Calculated properties

When the (10-10) surface of Ti3CN2 [P-3m1] (7.9 Å film) is calculated with optB88-vdW (remark: doubtful: it includes the strain energy of another functional's geometry), the surface energy is 3.3 J/m2.
We ran DFT-r2SCAN on a (10-10)-oriented hexagonal Cr2Ta surface [P6_3/mmc] (t_film = 12.6 Å) (remark: doubtful: it includes the strain energy of another functional's geometry) and found that its surface energy is 3.4 J/m2.
When HfTiN2 [C2] is calculated with r²SCAN+D3(BJ), the density of states within about 0.4 eV of the Fermi level is 0.382 states/eV per atom.
When a (100)-oriented tetragonal CuNaSe surface [P4/nmm] (t_film = 6.0 Å) is calculated with revPBE, the electron affinity is 2.9 eV.
We ran MACE-MPA-0 (machine-learned potential) on Si substituting for In in wurtzite InN [P63mc] (1 in 18) and found that its substitution energy is -2.0 eV.
We ran DFT-PBE on orthorhombic ordered Hf0.5Ti0.5O2 [Pmma] and found that its volume is 13 Å³/atom.
When a (11-20)-oriented hexagonal ordered Ta0.5Nb0.5N surface [P-6m2] (t_film = 8.8 Å) is calculated with DFT (LDA), the density of states within about 0.2 eV of the Fermi level is 0.487 states/eV per atom.
We ran DFT-PBE on a (11-20)-oriented film of CaSi2 (thickness ~10 Å, Ba replacing the outermost Ca atoms) and found that its mean distance to the nearest neighbour is 2.620 Å, its height between the outermost atoms is 8.757 Å and its distance from a replaced site to the nearest atom of the rest of the film is 3.321 Å.
When a neutral vacant selenium site (site 2 of 3) in trigonal WNbSSe3 [P3m1] (periodic cell with 24 atoms) is calculated with rev-vdW-DF2, the mean outward shift of the defect site's first shell of neighbours is -0.050 Å and the largest shift of a host atom is 0.062 Å.
We ran HSE06@PBE on a (001)-oriented B1 YN surface (t_film = 12.1 Å) and found that its ionization potential is 3.9 eV.
When a neutral vacant nitrogen site (site 1 of 4) in orthorhombic ordered Ga0.25Al0.75N [Pmc2_1] (periodic cell with 32 atoms) is calculated with DFT-PBE, the mean outward shift of the defect site's first shell of neighbours is -0.038 Å and the largest shift of a host atom is 0.130 Å.
In experiments on the (111) surface of SrF2 (Fm-3m), the surface energy is 0.42 J/m² (single crystal, (111) face, cleavage). When a (111)-oriented cubic SrF2 surface (t_film = 13.5 Å) is calculated with DFT-PBEsol (remark: doubtful: it includes the strain energy of another functional's geometry), the surface energy is 0.4 J/m2.
When cubic ordered Si0.5Sn0.125Ge0.375 [P-43m] is calculated with DFT-PBEsol, the formation energy is 0.1 eV/atom.
When a neutral magnesium interstitial in wurtzite MgTe (supercell of 36 atoms, under tellurium-rich conditions) is calculated with r²SCAN+D4 (remark: doubtful: it includes the strain energy of another functional's geometry), the formation energy is 4.5 eV.
We ran DFT-PBEsol on a (110)-oriented tetragonal WGeSi surface [P4/mmm] (t_film = 4.6 Å) (remark: doubtful) and found that its density of states within about 0.2 eV of the Fermi level is 0.650 states/eV per atom.
We ran DFT-PBE on a neutral Al vacancy (site 2 of 7) in Al13Os4 [P-1] (34-atom cell, Os-rich) and found that its formation energy is 0.2 eV.